Computed values

r2SCAN+SOC gives CrNi9Sn2 (P4/mmm) an anisotropy constant K of -0.057 MJ/m³ and a magnetocrystalline energy of -0.052 meV per magnetic atom. DD-RSH-CAM predicts that a Se interstitial (Se_i) in DyTlSe2 (R-3m) (remark: further charges may be stable; 4f levels left out) has a (0/2−) level relative to the valence band maximum of 0.85 eV and a (0/2−) level's depth below the conduction band minimum of 0.99 eV. r2SCAN gives OsBi3O8 (P-1) an electric field gradient Vzz at Os of 16.3 ×10²¹ V/m², an asymmetry parameter η of the Os EFG tensor of 0.29, an Os quadrupolar coupling constant CQ (absolute value) of 338 MHz and a highest nuclear quadrupole resonance frequency of osmium of 171 MHz. r2SCAN predicts that Cu3La7 (P6_3mc) has an electric field gradient Vzz at Cu of 5.82 ×10²¹ V/m², an asymmetry parameter η of the Cu EFG tensor of 0.03, a Cu quadrupolar coupling constant CQ (absolute value) of 31.0 MHz and a highest nuclear quadrupole resonance frequency of copper of 15.5 MHz. HSE06 predicts that a random substitutional alloy of Ba2.688Sr0.312GeO (Pnma) has a bandgap calculated with spin–orbit coupling (SOC) of 0.56 eV and a calculated bowing constant of the band gap of 0.24 eV. r2SCAN predicts that Co4PrB4 (P4_2/n) has a B quadrupolar coupling constant CQ (absolute value) of 1.12 MHz and a highest nuclear quadrupole resonance frequency of boron of 0.566 MHz. r2SCAN+SOC gives GaZn2Mn (P4/mmm) an anisotropy constant K of 0.086 MJ/m³, a magnetocrystalline energy of 0.030 meV per magnetic atom and a magnetic anisotropy field HK of 0.33 T. r2SCAN+rVV10 with HSE06 band edges predicts that the rhombohedral Bi2Te2S (0001)/wurtzite-stannite Cu2HgSiS4 (010) heterojunction (remark: this method missed its lab check) has an electron barrier from Cu2HgSiS4 into Bi2Te2S of -1.00 eV. r2SCAN+SOC gives YNb3S6 (P63/mcm) (remark: The undoped crystal's own electrons and holes change the coefficient by 10 μV/K or more up to 10¹⁸ per cm³ at 600 K and up to 10¹⁹ at 900 K, and the second set's often at heavier doping and lower temperature too. Those values hang on the gap, and on giving electrons and holes the same relaxation time. r2SCAN usually makes a gap too narrow. HSE06 gives these bands a gap of 0.85 eV) a Seebeck tensor component Saa at 300 K without doping of -37 uV/K, a Seebeck tensor component Saa at 600 K without doping of -8 uV/K, an undoped c-axis Seebeck coefficient at 600 K of -77 uV/K and an undoped c-axis Seebeck coefficient at 900 K of -121 uV/K. r2SCAN gives CrSc6Te2 (P-62m) a Neel temperature of 293 K, a mean-field critical temperature of 377 K, a Curie-Weiss temperature θCW of -129 K, a bandwidth of spin-wave excitations of 98 meV, a highest magnon speed of 37 km/s and a slowest magnon speed of 30 km/s. r2SCAN+rVV10 gives In5As3Se3 (Pmm2) an rms displacement u_rms of In along [100] at T = 298 K of 0.125 Å, a root-mean-square displacement of indium atoms along b at 298 K of 0.120 Å, a u_rms of In along c at 298 K of 0.130 Å, an rms displacement u_rms of As along [100] at T = 298 K of 0.114 Å, a root-mean-square displacement of arsenic atoms along b at 298 K of 0.113 Å and a u_rms of As along c at 298 K of 0.119 Å. r2SCAN gives AuAg3SeS (I2_13) an electric field gradient Vzz at Au of -43.0 ×10²¹ V/m², an asymmetry parameter η of the Au EFG tensor of 0.00, an Au quadrupolar coupling constant CQ (absolute value) of 568 MHz and a highest nuclear quadrupole resonance frequency of gold of 284 MHz.